DFT results

AlH(CH<sub>3</sub>)Cl* → AlHCl* + CH<sub>3</sub>* on Al/Rh-terminated RhAl(110) / harmonic transition-state theory on r²SCAN+rVV10//rev-vdW-DF2 (remark: the same calculation in rev-vdW-DF2 missed its lab check on barriers; a bond is so stretched that an adsorbate may be little more than its pieces) / log10 of the reverse reaction rate per site in s⁻¹ at unit coverages and 300 °C: 8.2
amorphous phase of In-Ga-Zn-O with 4:2:3 cation stoichiometry, O atom (bonded to 2 In, 1 Ga and 1 Zn at 1.94 to 2.20 Å), pristine, quenched model 4 / LAK on r²SCAN geometries (remark: such values missed their lab check; a learned potential made the glass) / ¹⁷O quadrupole coupling constant (C_Q): 1.36 MHz
neutral Pd atom interacting with a neutral Pb atom in vacuum, μ < 0 if Pb is δ−, lowest-energy electronic solution found / scalar-relativistic r²SCAN / dipole moment at a separation of 1.5 Å: 0.96 D / dipole moment at a separation of 1.6 Å: 0.67 D / dipole moment at a separation of 1.8 Å: 0.83 D / dipole moment at a separation of 2 Å: 0.91 D / dipole moment at a separation of 2.2 Å: 1.14 D / dipole moment at a separation of 2.4 Å: 1.44 D
AlBr<sub>2</sub> + Cl channel of gas-phase AlClBr<sub>2</sub> dissociation / B2GP-PLYP-D3(BJ)//ωB97X-D3(BJ) (remark: not checked against measurements) / bond dissociation energy (BDE) at 0 K: 4.81 eV
PH<sub>2</sub>/Rh(211) / optB88-vdW//rev-vdW-DF2 (remark: the same calculation in rev-vdW-DF2 missed its lab check; some starts fell apart, so it may be short-lived) / formation energy ΔE<sub>f</sub> with respect to gaseous PH<sub>3</sub> and H<sub>2</sub>: -2.07 eV
2H-WS2 [P63/mmc], vacancy of S, 2H polytype, at the measured lattice, charge 0 / r2SCAN (remark: such values missed their lab check, which had only other elements) / initial-state W 4f core-level binding-energy shift relative to the perfect crystal, averaged over 3 atoms 2.4 Å from the defect center: -0.01 eV / initial-state S 2p core-level binding-energy shift relative to the perfect crystal, averaged over 6 atoms 3.1 Å from the defect center: 0.01 eV / S 2p XPS binding energy shift from the pristine host (initial-state approximation, one atom 3.2 Å away from the defect center): -0.11 eV / initial-state S 2p core-level binding-energy shift relative to the perfect crystal, averaged over 3 atoms 3.5 Å from the defect center: -0.01 eV / initial-state W 4f core-level binding-energy shift relative to the perfect crystal, averaged over 3 atoms 3.9 Å from the defect center: 0.03 eV / initial-state S 2p core-level binding-energy shift relative to the perfect crystal, averaged over 6 atoms 4.4 Å from the defect center: 0.08 eV
V_O defect in the interface region of a-HfO<sub>2</sub> on a-In<sub>3</sub>GaZn<sub>2</sub>O<sub>8</sub>, a-In<sub>3</sub>GaZn<sub>2</sub>O<sub>8</sub> side, 2.5 Å from interface 1, local coordination 3 In + 1 Zn, Fermi level at the valence band maximum of a-In<sub>3</sub>GaZn<sub>2</sub>O<sub>8</sub>, O<sub>2</sub> molecule reference / HSE06 (remark: one site in one model; not checked against measurements) / ΔH<sub>f</sub> (q = +1): 1.21 eV / ΔH<sub>f</sub> (q = 0): 3.34 eV
AlMe2Cl adsorbed on Ge(111), with one Cl on each top Ge atom, coverage 0.80 per nm², intact / r²SCAN+rVV10 / surface distortion energy: 0.00 eV / E<sub>def</sub>(adsorbate): 0.01 eV / interaction term of the adsorption energy, with adsorbate and surface in their deformed geometries: -0.39 eV / nonlocal dispersion component of E<sub>ads</sub>: -0.23 eV
Nb [Im-3m, cubic], substitutional Mn / PBEsol / local magnetic moment on the solute atom: 0.0 Bohr magnetons / ΔM<sub>tot</sub> (defective minus pristine cell): 0.0 Bohr magnetons
(110)-oriented TiO<sub>2</sub>/GeO<sub>2</sub> superlattice in the rutile structure, 2 and 2 cation planes in turn, stress-free, space group Pmma, the ideal rutile cell's axes a ≤ b, single domain at 0 K and fixed strain / r²SCAN+rVV10 with PBEsol's Born charges and ε∞ (remark: this method missed its lab check; the soft mode is very sensitive to the pseudopotentials; undoped rutile TiO2 comes out much too soft) / average static permittivity ⟨ε<sub>s</sub>⟩: 68.3 / out-of-plane static dielectric constant: 26.3 / static κ along the a axis: 36.5 / static dielectric constant along b: 36.5 / static ε<sub>r</sub> along c: 132
interstitial H in non-crystalline Ga-Zn oxide of metal ratio Ga:Zn = 1:5, simulation cell of 150 atoms, sample ID 2 / r²SCAN + transition-state theory (remark: a learned potential made the glass; the activation energy is too high, to judge by measurements) / base-10 logarithm of the defect diffusivity in cm²/s at 100 °C in the +1 charge state: -17.3 / base-10 logarithm of the defect diffusivity in cm²/s at 200 °C in the +1 charge state: -13.9 / base-10 logarithm of the defect diffusivity in cm²/s at 300 °C in the +1 charge state: -11.8 / base-10 logarithm of the defect diffusivity in cm²/s at 400 °C in the +1 charge state: -10.3
the gas-phase reaction cyclo[CH2CH2CH2CH2CH2] → cyclo[CH2CH2CH2CHCH] + H2 / PBE0-D3(BJ) (remark: the same calculation in ωB97M-V missed its lab check on main-group barriers) / transition-state enthalpy relative to reactants at 298 K, one step: 473.7 kJ mol⁻¹ / activation entropy at 298 K and 1 bar (one step): 19 J/(mol K)
baddeleyite (O<sub>2</sub>Zr), F–Ge complex (F<sub>O</sub>–Ge<sub>Zr</sub>), charge -1, on the O site with 3 Zr at 2.05 to 2.16 Å, atom: Zr with 6 O at 2.05 to 2.25 Å and 1 F at 2.21 Å, 2.2 Å from the defect / PBEsol ΔSCF on r²SCAN geometries (remark: such values missed their lab check, which had only other elements) / Zr 3d core-level shift relative to the perfect crystal: -0.11 eV
amorphous SiO<sub>2</sub> with a methylated surface, used as a model of SiOCH, having 2.8 Si-CH<sub>3</sub> and 1.4 OH per square nanometer, reaction [C4H10O3Si]H* + Ru(EtCp)2 → [C4H10O3Si]Ru(EtCp)* + EtCpH (Ru(EtCp)2 = bis(ethylcyclopentadienyl)ruthenium) at a full inhibitor layer of butyltrihydroxysilane (bound by Si(nBu)(OH)3 → SiC4H11O3* + H*; 2.8 per nm²), less one molecule per cell,, 1.45 nm² periodic slab, gas held at 10 Pa / transition-state theory on optB88-vdW//r²SCAN+rVV10 (remark: not checked against measurements; an unconfirmed saddle; one patch of a glass that a learned potential made; the separated products may be too high; the slab may have a lower form; with estimated vibrations) / log10 of the site-normalized net reaction rate in s⁻¹ at 150 °C, with competing channels neglected: -12.6 / log10 of the site-normalized net reaction rate in s⁻¹ at 250 °C, with competing channels neglected: -9.3 / log10 of the site-normalized net reaction rate in s⁻¹ at 350 °C, with competing channels neglected: -7.1
adlayer of NiCp on Ni/Si-terminated NiSi(111), slab cell with a surface area of 1.54 nm² / rev-vdW-DF2 (remark: not checked against measurements; a forced packing, past saturation) / mean energy of formation per adsorbate from Ni(s), CH<sub>4</sub>(g) and H<sub>2</sub>(g) at 5.2 per nm²: 5.49 eV
α-AlF<sub>3</sub>(01-12), five-coordinated site, ligand transfer F* + SiCl2(CH3)2 → Cl* + SiFCl(CH3)2, which hands Cl to a top Al atom (originally bonded to 5 F), 1.92 nm² slab cell / r²SCAN+rVV10 / q<sub>Bader</sub>(Al, reacting atom) at the TS: 2.65 e / q<sub>Bader</sub>(F, reacting atom) at the TS: -0.88 e / q<sub>Bader</sub>(Si, reacting atom) at the TS: 2.90 e / q<sub>Bader</sub>(Cl, reacting atom) at the TS: -0.76 e